First-principles data

According to DFT-r2SCAN, the (110) facet of Sc₃ZnAl₂ (No. 123) (7.0 Å film) (remark: doubtful) has a density of states within about 0.2 eV of the Fermi level of 0.803 states/eV per atom. According to r²SCAN+SOC, NbAu₂Zn₃ (No. 123) has a density of states within about 0.2 eV of the Fermi level of 0.403 states/eV per atom. At the HISS level, a (100)-oriented film of dicobalt germanide (about 7 Å thick, with Ir for the outermost Co) shows a density of states within about 0.2 eV of the Fermi level of 0.177 states/eV per atom, a spin polarisation near the Fermi level of 38.33 % and a largest spin moment on one atom of 1.916 μB. At the DFT-PBEsol level, the (001) facet of plutonium dodecaboride (No. 225) (3.7 Å film) shows a density of states within about 0.2 eV of the Fermi level of 0.619 states/eV per atom, a spin polarisation near the Fermi level of 44.49 % and a largest spin moment on one atom of 4.456 μB. At the DFT-PBEsol level, the (112̄0) facet of LaRu (No. 194) (4.9 Å film) shows a density of states within about 0.2 eV of the Fermi level of 0.817 states/eV per atom. At the DFT-r2SCAN level, a (010)-oriented film of La₅RuSn₂ (about 12 Å thick (on the ordered crystal's own axes), with Lu for the outermost La) shows a density of states within about 0.2 eV of the Fermi level of 0.885 states/eV per atom. At the r²SCAN+D3(BJ) level, the (11-20) surface of corundum-type V2O3 (R-3c) (4.8 Å film) shows a density of states within about 0.2 eV of the Fermi level of 0.255 states/eV per atom, a spin polarisation near the Fermi level of 100 % and a largest spin moment on one atom of 1.909 μB. According to DFT-HSE06, the (001) facet of V₂MoO₆ (No. 136) (8.2 Å film) has a density of states within about 0.2 eV of the Fermi level of 0.359 states/eV per atom. At the r²SCAN+rVV10 level, Sc₂SeS (No. 160) shows a density of states within about 0.2 eV of the Fermi level of 0.195 states/eV per atom and a mean Fermi velocity of 2.669 10⁵ m/s. At the rev-vdW-DF2 level, the (110) facet of CoV (No. 221) (12.1 Å film) shows a density of states within about 0.2 eV of the Fermi level of 1.251 states/eV per atom, a spin polarisation near the Fermi level of 45.91 % and a largest spin moment on one atom of 1.185 μB. At the GAM level, a (11-20) film of BaLaPd2Ga2 (about 9 Å thick) shows a density of states within about 0.2 eV of the Fermi level of 0.810 states/eV per atom. At the DFT-r2SCAN level, the (100) facet of LaInO (No. 129) (8.1 Å film) (remark: doubtful) shows a density of states within about 0.2 eV of the Fermi level of 0.586 states/eV per atom. According to DFT-PBEsol, the (112̄0) facet of Zr₄SiC₂P (No. 187) (8.4 Å film) has a density of states within about 0.2 eV of the Fermi level of 0.351 states/eV per atom. According to DFT-HSE06, V₂Co₂Au (No. 127) has a density of states within about 0.2 eV of the Fermi level of 0.590 states/eV per atom. According to HSE12s+SOC, the (110) facet of PtGaGe (No. 216) (4.2 Å film) has a density of states within about 0.2 eV of the Fermi level of 0.308 states/eV per atom. At the r²SCAN+D3(BJ)-ATM level, the (0001) surface of Mg4Cu2Zn (R-3m) (14.1 Å film) shows a density of states within about 0.2 eV of the Fermi level of 0.349 states/eV per atom. At the DFT-r2SCAN level, the (100) facet of PdAu₃In₂ (No. 12) (11.9 Å film) shows a density of states within about 0.2 eV of the Fermi level of 0.310 states/eV per atom. According to r²SCAN+D3(BJ)-ATM, the (110) facet of TiVRhGa (No. 216) (10.8 Å film) has a density of states within about 0.2 eV of the Fermi level of 0.310 states/eV per atom, a spin polarisation near the Fermi level of 63.93 % and a largest spin moment on one atom of 2.422 μB. According to DFT-HSE06, Zr₃O (No. 167) has a density of states within about 0.2 eV of the Fermi level of 0.249 states/eV per atom. According to r²SCAN+D3(BJ)-ATM, the (001) surface of Ti3V2N4 (C2/m) (18.6 Å film) has a density of states within about 0.2 eV of the Fermi level of 0.502 states/eV per atom. At the DFT (LDA) level, HfZr3N4 (P4/mmm) shows a density of states within about 0.2 eV of the Fermi level of 0.315 states/eV per atom. At the DFT-r2SCAN level, the (100) facet of Zr₂Sn (No. 129) (6.1 Å film) shows a density of states within about 0.2 eV of the Fermi level of 1.211 states/eV per atom. According to DFT (LDA), Zn₃Al (No. 123) has a density of states within about 0.2 eV of the Fermi level of 0.310 states/eV per atom. According to DFT-HSE06, SrPtAuAl₅ (No. 44) has a density of states within about 0.2 eV of the Fermi level of 0.220 states/eV per atom. According to DFT-r2SCAN, the (101) facet of Pd₅AgZn₄ (No. 123) (11.4 Å film) has a density of states within about 0.2 eV of the Fermi level of 0.285 states/eV per atom. At the DFT-PBEsol level, a (100)-oriented film of V₅Mo₂ (about 9 Å thick ({332} on the underlying cubic axes), with Cr for the outermost V) shows a density of states within about 0.2 eV of the Fermi level of 0.983 states/eV per atom. At the DFT-PBEsol level, the (010) facet of Ca₆Pd₅Ag (No. 65) (22.3 Å film) (remark: doubtful) shows a density of states within about 0.2 eV of the Fermi level of 0.297 states/eV per atom. According to GAM, the (112̄0) facet of SrMgZn₂Ge₂ (No. 164) (6.4 Å film) has a density of states within about 0.2 eV of the Fermi level of 0.550 states/eV per atom. At the r²SCAN+D3(BJ)-ATM level, the (100) facet of YIrPtSi₂ (No. 129) (8.2 Å film) shows a density of states within about 0.2 eV of the Fermi level of 0.497 states/eV per atom. At the GAM level, the (0001) facet of bismuth (No. 194) (10.4 Å film) (remark: doubtful) shows a density of states within about 0.2 eV of the Fermi level of 0.350 states/eV per atom. According to rev-vdW-DF2, PdSeS (No. 156) has a density of states within about 0.2 eV of the Fermi level of 0.387 states/eV per atom and a mean Fermi velocity of 4.935 10⁵ m/s. At the DFT-HSE06 level, the (101̄0) facet of Mo₂CrRuN₄ (No. 164) (4.9 Å film) shows a density of states within about 0.2 eV of the Fermi level of 0.308 states/eV per atom.